Computed values

Within HSE06@PBE, InAlPAs (space group Pmm2) (at 1.5 GPa) is found to have a theoretical E_g (direct) of 1.727 eV.